DFT results

Formula & Space group & System & Theory & Remark & Result \\
\hline
hydroxylated (101) surface of α-cristobalite SiO$_{2}$, 4.9 OH nm⁻², all single silanols & - & reaction O-TaCl4* + Si2H6 → O-TaHCl3* + SiH2(SiH3)Cl (ligand swap with a co-reactant; following O-H* + TaCl5 → O-TaCl4* + HCl; the grafted Ta is bonded to one O and one OH of the surface), surface supercell of 1.63 nm² & HSE06-D3(BJ)//r2SCAN+rVV10 & not checked against measurements & E$_{ads}$ before reaction (negative = bound) -0.61 eV; reaction energy after desorption of the gaseous product, relative to the separated reactants 0.51 eV; reaction energy ΔE, separated reactants → separated products, at the most favorable site found 0.41 eV; product-complex energy relative to the separated reactants (products adsorbed, not yet desorbed) 0.02 eV; energy needed to release the adsorbed product into the gas phase 0.49 eV \\
bare NiSi(010), in the setting Pnma, whose b is the shortest axis & - & Si atom (bonded to 2 H and N, and to 2 Ni and Si of the surface) of intact adsorbed SiH3(NiPr2), coverage 0.89 per nm² & RPBE ΔSCF on r2SCAN+rVV10 geometries & not checked against measurements; the thin slab distorts; the surface is metastable, as it has a lower form & Si 2p3/2 core-electron binding energy shift (ΔCEBE) relative to Si attached to 3 H and N in an isolated SiH$_{3}$(NiPr$_{2}$) molecule, once the adsorbate-free surface's work function is added -0.92 eV \\
a 5-layer stack of MoS2 in AbA BcB CbC AcA CaC stacking & - & sites lettered from the bottom, anions in capitals & r2SCAN+rVV10 & not checked against measurements & E$_{v}$(Γ) vs. top-surface vacuum level -5.484 eV; layer 1 contribution to the VBM (layers counted from the bottom) 6 %; layer 2 contribution to the VBM (layers counted from the bottom) 31 %; layer 3 contribution to the VBM (layers counted from the bottom) 40 %; layer 4 contribution to the VBM (layers counted from the bottom) 19 %; layer 5 contribution to the VBM (layers counted from the bottom) 3 % \\
GaMe3 adsorbed on bare TiN(111), ending in Ti & - & molecular adsorption, coverage 1.08 nm⁻² & rev-vdW-DF2 & at best metastable, as a reacted form is lower in r2SCAN+rVV10 & shortest bond from adsorbate Ga to surface Ti 2.68 Å \\
non-crystalline HfO$_{2}$ with 6.7 surface OH groups per square nanometer & - & reaction C6H5S* + H2O → PhSH + OH* at a full inhibitor layer of benzenethiol (bound by PhSH + OH* → C6H5S* + H2O; 4.2 per nm²), supercell area of 1.19 nm² & optB88-vdW//r2SCAN+rVV10 & r2SCAN+rVV10 missed its lab check on layers' densities and losses; one patch of a glass that a learned potential made & ΔE, separated reactants → adsorbed products -0.80 eV; overall energy change of reaction from isolated reactants to isolated products 0.16 eV; energy cost of desorbing the volatile by-product 0.96 eV \\
free-standing (010) slab of polar orthorhombic (Pca21) ZrO$_{2}$ with 2 cation layers & - & polarization along c, fluorine substituted for oxygen 2:1 on both surfaces, 2 O replaced per surface per 27 Å² cell & r2SCAN+rVV10 & not checked against measurements; the film left that phase as it relaxed, and what it became depends on the search & excess stress per surface in the direction of the 5.08 Å cell edge (positive values tensile) -0.05 N/m; excess stress per surface transverse to the 5.08 Å cell edge (positive values tensile) -1.23 N/m; magnitude of the excess shear stress per face along the 5.08 Å cell edge 0.00 N/m \\
rock salt Al0.75Sc0.25N with Zn on 8.33% of the cation sites and Si on 8.33% of the cation sites & - & stress-free, one quasi-random Al28Sc12Si4Zn4N48 cell & LDA & not checked against measurements & lattice parameter a 4.144 Å \\
IrH(PF$_{3}$)$_{4}$* + H* → Ir(PF$_{3}$)$_{4}$* + H$_{2}$* on Ir(111) & - & - & rev-vdW-DF2 & this method puts whole depositions too far uphill & ΔE$_{rxn}$ (species adsorbed separately) -0.14 eV \\
the gas-phase dissociative ionization e⁻ + nPrCHO → CH3CH2CH2CO⁺ + H + 2 e⁻ & - & parent molecule: butanal & B2GP-PLYP-D3(BJ)//ωB97X-D3(BJ) & this method's mean absolute error is over its lab check's limit & thermochemical onset at 0 K 10.25 eV \\
a-Ga-Zn-O (Ga:Zn = 1:5) containing an Cl_i defect & - & mean over sites, E$_{F}$ = E$_{c}$, versus ½Cl$_{2}$ & HSE06 (relaxed in HSE06) & a learned potential made the glass; not checked against measurements & ΔE$_{f}$ (charge -1) -1.38 eV \\
GaCl3 adsorbed on bare Co(0001) & - & coverage 1.19 per nm², reacted: split into GaCl (on Co) and 2 × Cl (on Co), 2 Ga-Cl bonds opened & r2SCAN+rVV10 & this method missed its lab check; counts from the monomer, though the vapour can be largely dimers; other products may be lower & reactive adsorption energy from the gas (negative if exothermic) -3.69 eV \\
tungsten on the Al sublattice at the Σ3 (112)[1$\bar{1}$0] symmetric tilt grain boundary in NiAl with the CsCl structure & - & areal solute density 2.49 atoms/nm² & r²SCAN & - & shortest tungsten-nickel distance 2.47 Å; shortest tungsten-aluminum distance 2.58 Å; Bader charge on the tungsten solute -0.03 e; extra boundary-normal displacement of the grains compared with the clean boundary (positive = expansion) 0.06 Å \\
the gas-phase dissociative electron attachment e⁻ + WO2(OMe)2 → WO2(OMe)⁻ + OCH3 & - & - & B2GP-PLYP-D3(BJ)//ωB97X-D3(BJ) & not checked against measurements & thermochemical onset at 0 K 2.76 eV \\
the aqueous oxidation of the Si-H bond of Si(SiH3)F2-H (a cluster model of silicon) by HO2⁻ & - & 3 further explicit waters, etchant at 1 mol/L, multistep oxidation & ωB97M-V/C-PCM//B3LYP-D4 & this method missed its lab check & ΔG$_{RC}$ relative to isolated reactants (T = 25 °C) 15.6 kJ/mol; ΔG of the adduct intermediate with respect to the separate reactants at 25 °C -58.4 kJ/mol; Gibbs free energy change from the separated reactants to the product complex at 25 °C -505.5 kJ/mol \\
non-crystalline SiO$_{2}$ with 1 mol of OH per 6 mol of Si (simulation cell Si$_{36}$O$_{75}$H$_{6}$) & - & reaction Si-O + H2 → Si-H + H-O of one molecule with one Si-O bond, one bond selected for low E$_{TS}$, r = 1.63 Å, CN(attacked Si) = 4 O, CN(leaving O) = 2 Si, θ(Si–O–Si) = 138° & r2SCAN+rVV10 & this method missed its lab check on reaction energies; the glass is a bond-switching model & free energy change of the reaction at 25 °C with every gaseous species at 1 bar 1.37 eV; free energy change of the reaction at 400 °C with every gaseous species at 1 bar 1.84 eV; free energy change of the reaction at 900 °C with every gaseous species at 1 bar 2.47 eV \\
interstitial nitrogen at an asymmetric 70° grain boundary in hexagonal close-packed ruthenium, boundary planes (10 $\bar{6}$ $\bar{4}$ 1)/(8 $\bar{6}$ $\bar{2}$ $\bar{9}$) & - & site no. 42 of 130 in order of increasing energy from a machine-learning potential, 0.99 solutes per nm² & r2SCAN + Landauer transport & this method missed its lab check on pure metals' clean boundaries & impurity-induced excess boundary resistance (resistance × area) 0.074 fΩ m²; Sharvin-corrected specific resistance 0.834 fΩ m²; 1 − T̄ for electrons incident from the (10 $\bar{6}$ $\bar{4}$ 1) grain (T̄ = mean transmission probability) 54.1 %; 1 − T̄ for electrons incident from the (8 $\bar{6}$ $\bar{2}$ $\bar{9}$) grain (T̄ = mean transmission probability) 59.6 %; Landauer conductance divided by cross-sectional area 0.6813 ×10¹⁵ S/m² \\
Rh$_{5}$B$_{4}$ & P6$_{3}$/mmc & - & rev-vdW-DF2 & not checked against measurements; has imaginary modes & formation enthalpy -0.36 eV per atom \\
MgO & Fm-3m & C on O's site, charge +1, spin 3/2, about Oh symmetry, nucleus: C with 6 Mg at 2.25 Å, part of the defect and with the most spin & HSE06 & - & ¹³C hyperfine A-tensor eigenvalue closest to zero 0.43 MHz; ¹³C hyperfine tensor eigenvalue with the second-largest absolute value 0.43 MHz; ¹³C hyperfine tensor eigenvalue with the largest absolute value 0.43 MHz; core polarisation term of the ¹³C isotropic HFCC -84.5 MHz \\
lead zirconate titanate 50/50 (Pb$_{2}$ZrTiO$_{6}$) & R3m & Ga substituting for Zr ($\mathrm{Ga_{Zr}}$), chemical potentials referenced to the elemental phases & HSE06 & a hybrid suits this metal reservoir poorly; not checked against measurements & midgap formation energy 5.31 eV; equilibrium charge state for a mid-gap Fermi level -1 e; defect formation energy at the valence band maximum (q = +1) 6.68 eV; defect formation energy at the valence band maximum (q = -1) 7.28 eV \\
antipolar orthorhombic (Pbca) HfO$_{2}$ doped with 3.12 cat.% Mg, charge-compensated by oxygen vacancies on 1.56% of the O sites & - & polar-phase (111) in-plane lattice, ε$_{∥}$ = 0%, this phase in its lowest-energy epitaxial orientation, single quasirandom Hf$_{31}$MgO$_{63}$ supercell & r2SCAN+rVV10 & - & CN_eff(Mg) 5.9; average bond length of Mg 2.131 Å; CN_eff(Hf) 6.8; average bond length of Hf 2.133 Å; CN_eff(O) 3.4; average bond length of O 2.131 Å \\
amorphous-phase Ga$_{2}$O$_{3}$ & - & O atom (bonded to 3 Ga at 1.85 to 1.98 Å) (the higher in coupling of 2 such), quenched sample no. 3, free of defects & r²SCAN & such values missed their lab check; a learned potential made the glass & oxygen-17 quadrupolar coupling C_Q 3.86 MHz; quadrupolar asymmetry 0.78 \\
6-cation-layer free-standing (10$\bar{1}$0) slab of hexagonal wurtzite GaN (P63mc) & - & 2×1 slab model with a 33 Å² cross section, 2 HCl added to each of its two faces & one-shot HSE06 on r2SCAN+rVV10 orbitals and geometries & not checked against measurements; sensitive to the arrangement of H; the k-mesh can miss a band edge & energy from the valence band maximum to the vacuum level (average of both surfaces) 7.75 eV; χ (mean of both faces) 4.72 eV; computed E$_{gap}$ (counting any surface states) 3.03 eV \\
H interstitial near the interface of noncrystalline SiO$_{2}$ on noncrystalline InGaZnO$_{4}$ (model 2) & - & host a-SiO$_{2}$, depth from interface 2: 4.0 Å, bonded neighbors: 1 O at q = +1, 1 Si at q = -1, Fermi level: VBM of a-InGaZnO$_{4}$, reservoir: H$_{2}$ molecules & r²SCAN & one site in one model; not checked against measurements & ΔE$_{f}$, charge state 0 2.26 eV; ΔE$_{f}$, charge state -1 3.93 eV \\
amorphous MoO$_{3}$ with an OH density of 4.1 nm⁻², as a model of native Mo oxide & - & MoO2Cl2 adsorbed on a full inhibitor layer of butanethiol (bound by BuSH + OH* → C4H9S* + H2O; 4.1 per nm²), supercell area of 1.46 nm² & transition-state theory on rev-vdW-DF2//r2SCAN+rVV10 & not checked against measurements; one patch of a glass that a learned potential made; with estimated vibrations & log10 of the first-order rate constant for molecular desorption in s⁻¹ at 250 °C 12.9 \\
first transition state in the aqueous cleavage of the Si-N bond of Si(NHSiH3)2(OH)-NHSiH3 (a cluster model of silicon nitride) by water (helped by F⁻) & - & 3 further explicit waters, etchant at 1 mol/L, associative path; at this point: Si-O forms and H transfer & B3LYP-D4/C-PCM & - & Si-N bond distance (bond to the leaving group) 1.745 Å; magnitude of the imaginary frequency ν‡ 100 cm⁻¹; forming Si–O bond distance 2.256 Å; attack angle relative to the bond to the leaving group 81 ° \\
β polymorph of Ga$_{2}$O$_{3}$ (C2/m) with 9.5×10²⁰ zirconium atoms per cm³ in place of 2.5% of its gallium atoms & - & r2SCAN cell dimensions of the dopant-free crystal, periodic neutral dopants on 6-coordinate sites with O ligands, spin-orbit effects excluded & r²SCAN & not checked against measurements & height of the Fermi level above the conduction band bottom in the undoped crystal with the same free-electron density and a uniform neutralising background 1.046 eV \\
molecular O$_{2}$ trapped interstitially in an amorphous In/Ga/Zn oxide, In:Ga:Zn = 4:1:1 & - & adjacent to a void, where the 0 charge state is a spin-triplet O$_{2}$ molecule with one O coordinated to no cation and the other to In at 2.48 Å, Fermi energy at the conduction band edge, with respect to gaseous O$_{2}$ & DD-PBE0 & a learned potential made the glass; not checked against measurements, and a related check on crystals missed; without dispersion; one site in one model & ΔE$_{f}$ (charge 0) 1.54 eV \\
β-trisilicon tetranitride & - & O interstitial ($\mathrm{O_{i}}$), total magnetization (μB): 1 for q = -1, 0 for q = -2 & HISS & one charge is never the lowest (negative U); the carrier changes its orbital on the way; one vibration describes it poorly; from an extrapolated curve; such barriers missed their lab check, and real ones can be far lower & hole capture barrier E$_{b}$ (classical, CCD, initial charge state q = -2) 0.01 eV \\
one Sn atom on free-standing monolayer 1H-MoS2 with a vacancy of one Mo and all its six S neighbours & - & where it lands & r2SCAN+rVV10 & this method missed its lab check & out-of-plane distance from the center plane of the sheet 0.01 Å \\
the gas-phase dissociative ionization e⁻ + Ir(acac)(C2H4) → Ir(acac)⁺ + C2H4 + 2 e⁻ & - & acac: acetylacetonato & r2SCAN-D4//ωB97X-D3(BJ) & not checked against measurements & thermochemical onset at 0 K 9.46 eV \\
reaction Rh(Cp)* + O* → Rh* + cyclo[CH(O)CHCHCHCH]* on Rh(111) & - & - & harmonic transition-state theory on rev-vdW-DF2 & this method missed its lab check on barriers; the saddle is only one stage's, and another may be higher; DFT didn't follow the whole path & 200 °C forward rate constant per site at unit coverages, log10(k/s⁻¹) -10.4; 300 °C forward rate constant per site at unit coverages, log10(k/s⁻¹) -6.5; 400 °C forward rate constant per site at unit coverages, log10(k/s⁻¹) -3.8; log₁₀(k_−1/s⁻¹), reverse step, per site with θ = 1 for each reacting adsorbate, T = 300 °C 4.0 \\
isolated Au atom on suspended pristine single-layer h-BN & - & TS for passing through the sheet & r2SCAN+rVV10 & - & E$_{def}$ of the sheet 11.82 eV \\